1. Si2CN4 in Aea2, Rh on C's site: r2SCAN meta-GGA (remark: this charge state isn't settled) Q_Bader(Rh), q = 0 0.98 e, Q_Bader(Rh), q = -1 0.93 e
2. gaseous RhH(CH2CHCH2)(CH3O)(CO): ωB97X-D3(BJ) μ 3.61 D
3. amorphous oxide of In and Ga in the atomic ratio 1:2, O atom (bonded to 2 In and 1 Ga; 3.12 Å from the defect) at an O vacancy (charge +2; the missing O was bonded to 2 In and 1 Ga; nearest metals Ga at 2.1 Å, In at 2.2 Å, In at 2.4 Å, Ga at 2.9 Å and Ga at 3.4 Å): HSE06 on r²SCAN geometries (remark: such values missed their lab check; a learned potential made the glass) electric quadrupole coupling constant C_Q of the O-17 nucleus 4.22 MHz
4. reaction Ta(N(CH3)2)2* → Ta(N(CH3)2)* + N(CH3)2* on Al-terminated Al3Ta(110) precovered with 17.2 Al per nm², 1.4 nm² cell: harmonic transition-state theory on RPBE//rev-vdW-DF2 (remark: the surface itself rearranges; an adsorbed state may be short-lived; a lower path, on which other bonds change too, may exist) log10(k_rev/s⁻¹) at 300 °C, per site at unit coverages 4.5
5. clean Mo(110) surface, band of the wag of CH2 bonded to C and three Mo (mixed with the wag of CH2 bonded to C and two Mo; one mode per cell) at the reacting site after the step Et* → CH2=CH2* + H* (earlier: Et is adsorbed alone), 1.1 nm² cell: rev-vdW-DF2 (remark: not checked against measurements; the product may have lower forms) infrared intensity I_⊥ (per cell, field perpendicular to the surface plane) 0.0 km/mol
6. GaF3(01-12) surface at a six-coordinate site, reaction Ga(acac)2* + F* + Hacac(g) → Ga(acac)3* + HF(g) at a top Ga atom (originally bonded to 6 F), 2.01 nm² cell: RPBE//r²SCAN+rVV10 (remark: not checked against measurements; a state may be metastable) reaction energy for uptake of the ligand 1.61 eV
7. Si(100)-(2×1):H, one H per surface dimer atom, reaction Si-H* + VCl4 → Si-VCl3* + HCl (ligand exchange on a hydrogen-ended surface), 1.18 nm² cell: transition-state theory on RPBE//r²SCAN+rVV10 (remark: not checked against measurements) log10(rate/s⁻¹) per free site from the gas at 1 Torr, 100 °C -25.3, log10(rate/s⁻¹) per free site from the gas at 1 Torr, 200 °C -19.7, log10(rate/s⁻¹) per free site from the gas at 1 Torr, 300 °C -16.0, log10(rate/s⁻¹) per free site from the gas at 1 Torr, 400 °C -13.4
8. α-cristobalite SiO2(101) with 4.9 single silanols per nm², band of the O-H stretch of weakly hydrogen-bonded OH bonded to Si (the higher in wavenumber of 2 such; 3 modes per cell) at the reacting site before the step O-H* + MoOCl4 → O-MoOCl3* + HCl, 1.6 nm² cell: r²SCAN+rVV10 (remark: such values missed their lab check in r2SCAN+rVV10; rough for a hydrogen-bonded group) 0→1 transition wavenumber (Morse oscillator estimate) 3582 cm^-1
9. fivefold-coordinated site on FeF3(01-12), reaction FeCl* + F* + HCl(g) → FeCl2* + HF(g) at a top Fe atom (originally bonded to 5 F), 1.33 nm² cell: ωB97M-V//r²SCAN+rVV10 (remark: not checked against measurements; a state may be metastable) reaction energy for uptake of the ligand 0.17 eV
10. zinc-blende AlSb, Sc replacing Al (ScAl): DD-RSH-CAM distance between Sc and its nearest neighbor Sb in the 0 charge state 2.80 Å, off-center distance of the Sc dopant, charge state 0 0.13 Å
11. the reaction C2H2* → 2 CH* on Rh(100): r²SCAN+rVV10//rev-vdW-DF2 (remark: not checked against measurements) reaction energy for separately adsorbed reactants and products -0.67 eV
12. alpha-Al2O3 in R-3c, Zr on Al's site next to Zr on Al's site, charge +1, spin 1/2, about D3 symmetry, nucleus: O with 4 Al at 1.84 to 1.97 Å, 4.32 Å from the atom with the most spin, mean of 6 alike: r²SCAN on HSE06 geometries (remark: in a test radical the isotropic part was over 25% off the all-electron value) Fermi contact hyperfine coupling a_iso of ¹⁷O -0.94 MHz, ¹⁷O anisotropic hfi parameter (A∥ − a)/2 -0.18 MHz
13. clean Pd(111) surface, C atom (in C5MoO5; bonded to O and Mo) of reacted Mo(CO)6 (split into C5MoO5 (on Pd) and CO (on Pd)), coverage 0.95 per nm²: r²SCAN+rVV10 (remark: other products may be lower) C–O bond length 1.14 Å, C–Mo bond length 2.02 Å, vertical offset Δz from the highest non-H atom of the pre-adsorption surface 4.1 Å
14. metathesis reaction HfH3Cl + SiH4 → HfH4 + SiH3Cl in the gas phase: ωB97X-D3(BJ) entropy change of the reaction at 298 K and 1 bar -1.2 J/(mol K), zero-point energy correction to the reaction enthalpy -2.7 kJ/mol
15. single Co adatom on Ru-substituted Ta(110) (Ru in 1/4 of the top layer): DFT (PBEsol) (remark: not checked against measurements; may be too low, as the atom has already sunk at this saddle; the added element's arrangement is assumed) activation energy for adatom exchange with a surface atom 0.565 eV
16. reaction Co(CO)3(NO)(g) + 2 SiH4(g) → CoSi2(s) + 3 CO(g) + 3 H2(g) + 1/2 N2(g) + H2O(g): RPBE//rev-vdW-DF2 (remark: this method missed its lab check, putting depositions too far uphill) electronic energy of reaction -1.02 eV, reaction Gibbs energy at 200 °C with all gaseous species at partial pressures of 1 bar -3.76 eV, reaction Gibbs energy at 300 °C with all gaseous species at partial pressures of 1 bar -4.30 eV, reaction Gibbs energy at 400 °C with all gaseous species at partial pressures of 1 bar -4.85 eV
17. Ga adatom on bare TiN(111), Ti-terminated: rev-vdW-DF2 (remark: the program warned about an electronic state) shortest distance to an Ti atom at the transition state of the lowest-barrier hop 2.58 Å, height above the topmost atom of the clean surface at the saddle point of the lowest-barrier hop 2.05 Å, net Bader charge at the saddle point of the lowest-energy hopping path -0.51 e, abs(m_s) of the adatom from Hirshfeld partitioning, saddle point of the lowest-barrier hop 0.02 Bohr magnetons
18. pristine RuAl(110), ordered monolayer of the thiol C11H24OS (R-SH → RS* + ½ H2, R = 11-hydroxyundecyl), 5.32 molecules per nm², 2 per cell: r²SCAN+rVV10 on rev-vdW-DF2 geometries (remark: not checked against measurements; r2SCAN+rVV10's magnetism here may be an artefact) energy of reaction per attached molecule starting from the unfunctionalised substrate and the gas (negative if downhill) -3.12 eV, bare-substrate work function 4.81 eV
19. an O vacancy with added NH near the interface of amorphous HfO2 on amorphous In2O3, 2.0 Å into the amorphous HfO2 from interface 1: HISS (remark: one site in one model; a lower state of another sort isn't counted; a lower structure may be missing; the passivant doesn't stay bonded at the defect; includes a wider rearrangement of the stack; not checked against measurements) binding energy with respect to a gas-phase NH radical, positive when bound, with charge q = +2 before and after 2.40 eV
20. Sc-substituted polar orthorhombic Hf0.5Zr0.5O2 with Sc on 12.5% of cation sites and 3.12% of the O sites vacant to compensate it, clamped to the polar phase's (111) plane at 0% biaxial strain, in its own lowest orientation, one quasi-random Hf14Zr14Sc4O62 cell: DFT (PBEsol) (remark: not checked against measurements) energy difference from the polar Pca2_1 film, E − E_film(Pca2_1) 0.0 meV per formula unit
21. the gas-phase oxidative addition Ir(hfac)(CO)2 + CH3CH2I → Ir(C2H5)(hfac)I(CO)2, hfac: hexafluoroacetylacetonate: PBE0-D3(BJ)//ωB97X-D3(BJ) (remark: the same calculation in ωB97M-V missed its lab check on activation energies; backside and radical paths weren't searched) Δ‡H at 298 K (singlet PES, referenced to separated reactants) 138.8 kJ/mol
22. amorphous oxide of Ga and Zn in the atomic ratio 5:1, Ga atom (with a share of the trapped electrons; neighbours O at 1.84, 1.91 and 1.97 Å; nearest metal Ga at 2.48 Å; 2.69 Å from the defect) at interstitial H (charge -1; as a hydroxyl; nearest metals Ga at 2.4 Å, Ga at 2.5 Å, Ga at 2.5 Å, Ga at 2.7 Å and Ga at 2.9 Å): r2SCAN meta-GGA (remark: a learned potential made the glass; metals trap two of the electrons; includes a lasting rearrangement of the glass) increase in s-electron count within the atomic sphere relative to the same atom without the defect 0.08
23. [CeF3(OH)(H2O)2]⁻(aq), roughly octahedral, doublet: B3LYP-D4/C-PCM with no outer waters internuclear distance between the most positively charged H and the O bonded to it 0.969 Å, ZPVE 162.7 kJ/mol, Ce coordination number 6
24. cubic ZnS, S on the Zn site (SZn), charge +2, Cs symmetry, local vibrational mode: the highest of 3 found about its light atoms, mainly a stretch of S-S: HSE06 at r²SCAN's lattice (remark: the structure may be metastable in r2SCAN; the ground state's spin is unsure; the defect has a further local mode, which wasn't calculated) vibrational wavenumber in the harmonic approximation using a cell with 64 sites and a single k point 539 cm^-1
25. reaction H2O* + O* → 2 OH* on Ru/Si-terminated CsCl-type RuSi(110) precovered with 14.4 Si per nm², 0.97 nm² cell: r²SCAN+rVV10//rev-vdW-DF2 (remark: the same calculation in rev-vdW-DF2 missed its lab check on clean surfaces' barriers; the surface itself rearranges) activation energy E_a (reference: reactants adsorbed separately) 0.52 eV
26. Ta_i in amorphous Zr41Si11N48, relaxed from the largest voids, mean over sites: PBEsol on r²SCAN geometries (remark: not checked against measurements; a learned potential made the glass; the glass settled further at some sites) incorporation energy with respect to bulk Ta -0.01 eV
27. C2H4 adsorbate on a bare β-Si3N4(0001) slab, coverage 0.67 per nm², intact: HSE06-D3//r²SCAN+rVV10 (remark: not checked against measurements; the surface is metastable, as it has a lower form) energy of adsorption, negative when adsorption is favorable -2.87 eV
28. aqueous Ge–O bond hydrolysis in the SiGe oxide cluster model Ge(OH)3-OSiH3, 4 further explicit waters, in pure water, associative path: B3LYP-D4/C-PCM (remark: this method missed its lab check) Gibbs free energy increase at 25 °C between the two points that define the ωB97M-V barrier 49.0 kJ/mol
29. hydroxylated wurtzite ZnO(0001), with 5.6 bridging OH per nm², surface O atom (bonded to H and 2 Zn; accepting an H bond from O; 0.2 Å above the adsorbate-free surface's top heavy atom) beside the adsorbed product of the step O-H* + In(NMe2)3 → O-In(NMe2)2* + HNMe2, coverage 0.92 per nm²: r²SCAN ΔSCF on r²SCAN+rVV10 geometries (remark: its lab check passed, but had no case like this; the slab has an unscreened polarization field; the product may have lower forms; less sure, as electrons probably drifted into a level that the hole pulls down) final-state term of ΔE_B(O 1s) relative to the substrate peak 1.06 eV
30. ZrCl4 adsorbed on the clean NiO(100) surface, coverage 0.73 per nm², intact: r²SCAN+rVV10 (remark: no Hubbard U) Bader charge on the adsorbate (net, positive for electron loss) -0.13 e, shift in the local vacuum level above the surface upon adsorption 0.48 eV, magnitude of the net Hirshfeld spin moment on the adsorbate 0.01 Bohr magnetons
31. amorphous In-Ga-Zn oxide (In:Ga:Zn = 2:3:1), O atom (bonded to 1 In, 1 Ga and 1 Zn; 3.11 Å from the defect) at an O vacancy holding one H (charge +1; as H on metal; the missing O was bonded to 2 In, 1 Ga and 1 Zn; nearest metals Ga at 2.1 Å, In at 2.2 Å, Zn at 2.3 Å, In at 2.9 Å and Ga at 3.5 Å): r2SCAN meta-GGA (remark: such values missed their lab check; a learned potential made the glass) electric quadrupole coupling constant C_Q of the O-17 nucleus 4.69 MHz, EFG asymmetry parameter η 0.33
32. reaction Cu(CF3C(O)CC(CF3)O)(cod)* → Cu(cod)* + CF3C(O)CC(CF3)O* on Al/Cu-terminated θ-CuAl2(101), cod: 1,5-cyclooctadiene: rev-vdW-DF2 (remark: this method missed its lab check; the saddle has no imaginary mode on a rigid slab) activation barrier relative to the adsorbed reactant 0.21 eV